{"compound": "Y2RhSi2 (100)", "space_group": "#127", "system": "d_slab = 9.7 Å", "method": "N12", "remark": "doubtful: it includes the strain energy of another functional's geometry", "surface energy [J m⁻²]": 1.99}
{"compound": "Cu2GeS2Te (100)", "space_group": "#44", "system": "d_slab = 7.8 Å", "method": "r2SCAN+rVV10", "surface energy [J m⁻²]": 0.52}
{"compound": "Ni2AuGa", "space_group": "P4/mmm", "system": "Pb substituting for Ga, 1 in 8", "method": "HSE06 hybrid DFT", "remark": "doubtful: the average over energy may be far from the value at the Fermi level itself, and can even change the other way", "electronic DOS in a window of about ±0.4 eV centered on the Fermi energy [states/eV per atom]": 0.197}
{"compound": "A15 Mo3Sn", "space_group": "#223", "system": "Ga atom occupying a Sn lattice site, 1 of 8 replaced", "method": "r2SCAN meta-GGA", "lattice constant a [Å]": 5.075, "average distance from the impurity site to the 12 nearest atoms [Å]": 2.781, "per-atom volume change ΔV/V_0 [%]": -1.088}
{"compound": "BaCuCrTe3", "space_group": "P21/m", "system": "(010) surface, 8.4 Å film", "method": "HSE06 hybrid DFT", "largest on-site spin moment [μB]": 3.569}
{"compound": "CaYPt2", "space_group": "P4/mmm", "system": "(110) surface, 7.3 Å film", "method": "r2SCAN+SOC", "surface energy [J m⁻²]": 1.06}
{"compound": "Lu5Ir2 (001)", "space_group": "#15", "system": "d_slab = 10.4 Å", "method": "vdW-DF2", "workfunction [eV]": 3.70}
{"compound": "Sb8Se3", "space_group": "#12", "system": "Br atom occupying a Se lattice site (3-fold site), 1 of 9 replaced", "method": "PET-OMat-S (machine-learned potential)", "remark": "doubtful: it includes the strain energy of another functional's geometry", "substitution energy [eV]": -0.12}
{"compound": "Hg5SeTe4", "space_group": "I-4", "system": "(100) surface, 10.2 Å film", "method": "DFT-LDA", "remark": "doubtful: it includes the strain energy of another functional's geometry", "surface energy [J m⁻²]": 0.38}
{"compound": "AgAlS2", "space_group": "#156", "system": "Nb atom occupying an Ag lattice site, 1 of 9 replaced", "method": "AM05", "net spin magnetisation per cell [μB]": 3.91, "largest on-site spin moment [μB]": 1.807}
{"compound": "Co6Al5Ge", "space_group": "#65", "method": "DFT (PBEsol)", "lattice constant a [Å]": 4.003, "cell parameter along the b axis [Å]": 12.01, "lattice parameter c [Å]": 5.642, "density [g/cm3]": 6.871, "nearest-neighbor distance averaged over all atoms [Å]": 2.432, "shortest nearest-neighbor distance [Å]": 2.422}
{"compound": "V2O3", "space_group": "#12", "experiment": "V2O3 (R-3c): formation enthalpy = -1300 kJ/mol (298 K)", "method": "DFT (PBEsol)", "E_f [eV/atom]": -2.33}
{"compound": "trigonal Te", "space_group": "P3121", "system": "(0001) surface, 7.9 Å film", "method": "SevenNet-l3i5 (machine-learned potential)", "surface energy [J m⁻²]": 0.19}
{"compound": "Nb2NiGe2", "space_group": "#12", "method": "DFT (PBEsol)", "E_f [eV/atom]": -0.51}
{"compound": "YSc2N3", "space_group": "#63", "method": "r2SCAN+D3(BJ)", "volume [Å³/atom]": 14.5}
{"compound": "Ra2ZrO4 (001)", "space_group": "#139", "system": "d_slab = 13.8 Å", "method": "DFT (PBEsol)", "VBM depth below vacuum [eV]": 3.57}